Within r²SCAN, Co4TaTi5 (P4/mmm, #123) is found to have a formation energy from the elements of -0.3 eV atom⁻¹. Within optB86b-vdW, the Cd_Nb defect (3-fold site) in AlNb4C3 (P63/mmc, #194) (12.5% Cd-doped) is found to have an electronic DOS in a window of about ±0.4 eV centered on the Fermi energy of 0.332 states/eV per atom. Within MS0, Mo2Ta2SSe6I (Cm, #8) (middle dopant pair) (remark: doubtful: the average over energy may be far from the value at the Fermi level itself, and can even change the other way) is found to have an electronic DOS in a window of about ±0.4 eV centered on the Fermi energy of 0.349 states/eV per atom. The He_i (q = 0) defect in RhWNb14 (Cmmm, #65) (supercell size: 32 atoms, reference: pure elements) was studied in r²SCAN, where its energy of formation equals 3.3 eV. Within HSE06, the (010) face of Cu4Ca3Si2 (C2/m, #12) (film 6.0 angstroms in thickness) is found to have a work function φ of 3.6 eV. The Ir_Sr defect in CuSr2O3 (Immm, #71) (substituted fraction x = 1/10) was studied in r²SCAN (remark: doubtful: the cells may differ in a second way, such as a distortion that only some of them made, so their differences needn't come from the stated change), where its average nearest-neighbor distance at the 7-coordinate dopant site equals 2.354 Å. As substituting for Ge in LaPtGeSi (P21/m) (1 in 8) was studied in HSE06, where its electronic DOS in a window of about ±0.4 eV centered on the Fermi energy equals 0.274 states/eV per atom. The Fe_Ag defect in γ-CuTi-type AgTi (substituted fraction x = 1/16) was studied in HSE06 (remark: doubtful), where its substitutional energy equals 0.6 eV.